Calculated properties

When an atomically thin sheet of TiHf3Se8 (ΔL/L_0 = +1% along the in-plane direction orthogonal to a shortest lattice vector, other dimensions clamped) is calculated with GGA-PBE (remark: doubtful: the gap is so narrow that the bands may be inverted), the hole eff. mass (directional harmonic avg.) is 0.152 m0. When AlScN2 [No. 123] (+3% shear, axes [100] and [001]) is calculated with r2SCAN meta-GGA, the hole eff. mass (directional harmonic avg.) is 0.356 m0, the strain energy per atom is 6.141 meV/atom and the tangential stress is 6.553 GPa. When SnSi5Ge6 [No. 5] (biaxially strained by -1% in the (010) plane) is calculated with GGA-PBE, the hole eff. mass (directional harmonic avg.) is 0.106 m0, the strain energy per atom is 1.913 meV/atom and the average in-plane stress (σ_xx + σ_yy)/2 (tensile > 0) is -1.333 GPa. We ran GGA-PBE on AlInSc2N4 [No. 10] (under uniaxial strain of +2.25% in the [001] direction) (remark: doubtful) and found that its hole eff. mass (directional harmonic avg.) is 0.706 m0.